{"compound": "LaPdCuGa", "space_group": "R3m", "system": "(11-20) surface, 4.3 Å film", "method": "AM05", "E_vac − EF [eV]": 3.5}
{"compound": "CuMnPt3", "space_group": "Cmcm, #63", "system": "(001)-oriented surface, 7.7 Å thick film", "method": "HSE12s", "remark": "not the ground state", "E_vac − EF [eV]": 4.8}
{"compound": "Mo3Ta", "space_group": "P4/nmm, #129", "system": "(001)-oriented surface, 12.7 Å thick film", "method": "r2SCAN", "E_vac − EF [eV]": 3.9}
{"compound": "AuSn", "system": "(110) slab, around 15 Å in thickness", "method": "PBEsol", "E_vac − EF [eV]": 4.3}
{"compound": "CaVB4", "space_group": "P6/mmm", "system": "(11-20) surface, 6.1 Å film", "method": "PBEsol", "E_vac − EF [eV]": 3.6}
{"compound": "C4HfMoZr2", "space_group": "R3m, #160", "system": "(11-20)-oriented surface, 8.1 Å thick film", "method": "BLYP", "E_vac − EF [eV]": 2.8}
{"compound": "CoPtCu", "space_group": "P4mm", "system": "(110) surface, 3.8 Å film", "method": "HSE06", "remark": "doubtful", "E_vac − EF [eV]": 4.9}
{"compound": "ZrNb3CN3", "space_group": "P3m1", "system": "(11-20) surface, 7.6 Å film", "method": "HSE06", "E_vac − EF [eV]": 3.9}
{"compound": "Mg2Rh3Ge2", "space_group": "R-3m", "system": "(10-11) surface, 7.2 Å film", "method": "PBEsol", "E_vac − EF [eV]": 4.3}
{"compound": "AsS2Y3", "space_group": "P-3m1, #164", "system": "(10-10)-oriented surface, 3.4 Å thick film", "method": "vdW-DF2", "remark": "doubtful", "E_vac − EF [eV]": 4.2}
{"compound": "epsilon-NTi2", "system": "(110)-oriented surface, 10.4 Å thick film", "method": "BEEF-vdW", "E_vac − EF [eV]": 3.7}
{"compound": "face-centered cubic Rh", "system": "(001)-oriented surface, 5.7 Å thick film", "method": "optB88-vdW", "E_vac − EF [eV]": 5.3, "experiment": "Rh (fcc, Fm-3m): work function = 4.8 eV (photoelectric)"}
{"compound": "NiCuTe", "space_group": "P4/nmm", "system": "(001) surface, 11.5 Å film", "method": "r2SCAN+rVV10", "E_vac − EF [eV]": 4.3}
{"compound": "C4Ta2Ti3", "space_group": "C2/m, #12", "system": "(001)-oriented surface, 6.5 Å thick film", "method": "vdW-DF-C09", "E_vac − EF [eV]": 3.4}
{"compound": "NbCuTe2", "space_group": "P21/m", "system": "(001) surface, 13.8 Å film", "method": "r2SCAN+SOC", "E_vac − EF [eV]": 4.2}
{"compound": "Ag4Ca5Zn", "space_group": "P4/mmm, #123", "system": "(101)-oriented surface, 14.3 Å thick film", "method": "PBEsol", "E_vac − EF [eV]": 3.3}
{"compound": "MoCoP", "space_group": "Pnma", "system": "(100) surface, 5.7 Å film", "method": "HSE06", "E_vac − EF [eV]": 5.0}
{"compound": "Ti2W", "space_group": "P21/m", "system": "(010) surface, 8.9 Å film", "method": "N12", "E_vac − EF [eV]": 4.0}
{"compound": "C2GaTa4Zn", "space_group": "P-6m2, #187", "system": "(11-20)-oriented surface, 6.2 Å thick film", "method": "r2SCAN", "E_vac − EF [eV]": 3.7}
{"compound": "BiCePt", "space_group": "F-43m, #216", "system": "(110)-oriented surface, 9.6 Å thick film", "method": "MS1", "E_vac − EF [eV]": 3.3}
{"compound": "Au2MgScSi2", "space_group": "P-6m2, #187", "system": "(11-20)-oriented surface, 4.2 Å thick film", "method": "HSEsol+SOC", "E_vac − EF [eV]": 4.4}
{"compound": "Au4Mg3Y2", "system": "(10-10) slab, thickness ≈ 8 Å, indices referred to the ordered cell, Cu substituted for the outermost Au", "method": "HSE06", "E_vac − EF [eV]": 3.3}
{"compound": "Y5IrZn4", "space_group": "P4/mmm", "system": "(110) surface, 4.9 Å film", "method": "r2SCAN+SOC", "E_vac − EF [eV]": 3.3}
{"compound": "Au4CuGa2", "space_group": "Pbam, #55", "system": "(010)-oriented surface, 12.0 Å thick film", "method": "HSEsol", "E_vac − EF [eV]": 4.8}